DFT results

Within r2SCAN, Sc4TaS2 in Cmcm is found to have an electronic DOS in a window of about ±0.4 eV centered on the Fermi energy of 0.781 states/eV per atom, a G_VRH of 43.01 GPa, a VRH Young's modulus of 111.2 GPa, a Poisson's ratio νH in the Hill approximation of 0.292, a polycrystalline P-wave velocity of 5.430 km/s and a S-wave velocity of the polycrystalline material of 2.943 km/s.
A neutral vacancy on the magnesium sublattice (V_Mg) (5-fold site) in Ca-Mg-Rh compound CaMg4Rh in Pmma (24 atoms per supercell) was studied in PBEsol, where its electronic DOS in a window of about ±0.4 eV centered on the Fermi energy equals 0.530 states/eV per atom.
Within r2SCAN, Cu4InGaAl2S8 in Amm2 is found to have a directionally averaged hole effective mass (harmonic mean) of 0.567 mₑ, a median optical transition energy of 5.935 eV and an energy of mixing ΔE_mix (reference states: Cu2InAlS4 and Cu2GaAlS4, both in space group I-42m) of 5.274 meV atom⁻¹.
Within LDA, a bismuth substitutional on antimony (Bi_Sb) in manganese palladium tin antimonide (Mn2Pd4SnSb) in R-3m (1/4 substitution) (remark: doubtful: it includes the strain energy of another functional's geometry) is found to have a ΔE_sub of 0.71 eV.